{"compound": "Ir3Co4", "space_group": "Immm", "method": "DFT (LDA)", "total magnetic moment per atom [μB per atom]": 0.39}
{"compound": "Pt5NiAs", "space_group": "P4/mmm", "method": "optB88-vdW", "total magnetic moment per atom [μB per atom]": 0.00}
{"compound": "Ce2PdGe", "space_group": "P21/m", "method": "BEEF-vdW", "total magnetic moment per atom [μB per atom]": 0.52}
{"compound": "Ti2PtAl3", "space_group": "P63/mmc", "system": "+1% biaxial strain in the (0001) plane", "method": "MS-B86bl", "remark": "doubtful", "total magnetic moment per atom [μB per atom]": 0.40}
{"compound": "CoRu5Sn6", "space_group": "C2/m", "method": "hybrid DFT (HSE06)", "remark": "doubtful: the run may have ended in a false, metastable or unconverged electronic or spin state", "total magnetic moment per atom [μB per atom]": 0.41}
{"compound": "Fe2Co3Mn4", "space_group": "C2/m", "method": "hybrid DFT (HSE06)", "total magnetic moment per atom [μB per atom]": 2.82}
{"compound": "C6H16CoN10O8", "space_group": "P-1", "system": "ε_biax = +2.4% in the (001) plane", "method": "HSE06+D3", "total magnetic moment per atom [μB per atom]": 0.07}
{"compound": "Re2Se3Te", "space_group": "P-6m2", "method": "r2SCAN+D3(BJ)", "total magnetic moment per atom [μB per atom]": 0.30}
{"compound": "RbCuMnTe2", "space_group": "I-4m2", "method": "MS-PBEl", "total magnetic moment per atom [μB per atom]": 1.00}
{"compound": "VCo6Ge6", "space_group": "P6/mmm", "system": "on the lattice of HfCo6Ge6", "method": "DFT (PBEsol)", "total magnetic moment per atom [μB per atom]": 0.10}
{"compound": "FeTiO3", "space_group": "Pnma", "system": "keeping the CdTiO3 lattice", "method": "MVS", "total magnetic moment per atom [μB per atom]": 0.80}
{"compound": "Cs2VF2I4", "space_group": "I4/mmm", "method": "hybrid DFT (HSE06)", "total magnetic moment per atom [μB per atom]": 0.11}